DFT results

1. grain boundary diffusion of C along the Σ3(112)[1-10] symmetric tilt boundary of fcc Ir: PBEsol (remark: the same calculation in r2SCAN missed its lab check) barrier to interstitial diffusion of C along [1-10] 0.49 eV, barrier to interstitial diffusion of C along [11-1] 2.04 eV
2. C diffusion along the Σ11 (113)[1-10] symmetric tilt grain boundary in fcc Ag: PBEsol (remark: the same calculation in r2SCAN missed its lab check) barrier to interstitial diffusion of C along [1-10] 0.87 eV, barrier to interstitial diffusion of C along [33-2] 1.07 eV
3. C diffusion along the coincidence interface of Cu(111) with C-terminated 3C-SiC(-1-1-1), 13:9 heterointerface supercell, azimuthal angle 13.9°, misfit strain of -1.4% and -1.4% accommodated in SiC: r2SCAN (remark: this method missed its lab check; an idealized interface) barrier to interstitial diffusion of C along [-101] 1.19 eV, barrier to interstitial diffusion of C along [1-21] 1.19 eV
4. C diffusion along the coincidence interface of Mo(001) with TiN(001), 8:9 heterointerface supercell, azimuthal angle 45°, misfit strain of -0.7% and -0.7% accommodated in TiN: RPBE (remark: the same calculation in r2SCAN missed its lab check; an idealized interface) barrier to interstitial diffusion of C along [010] 2.08 eV, barrier to interstitial diffusion of C along [-100] 2.08 eV
5. C diffusing along a symmetric Σ5 (210)[001] tilt boundary in BCC molybdenum: r2SCAN (remark: this method missed its lab check) barrier to interstitial diffusion of C along [001] 1.48 eV, barrier to interstitial diffusion of C along [1-20] 1.92 eV
6. C diffusion along the coincidence-site-lattice interface between Ru(0001) and N-terminated TiN(111), 16:13 heterointerface supercell, azimuthal angle 13.9°, misfit strain of 0.3% and 0.3% accommodated in TiN: PBEsol (remark: the same calculation in r2SCAN missed its lab check; an idealized interface) barrier to interstitial diffusion of C along [2-1-10] 1.39 eV, barrier to interstitial diffusion of C along [01-10] 1.39 eV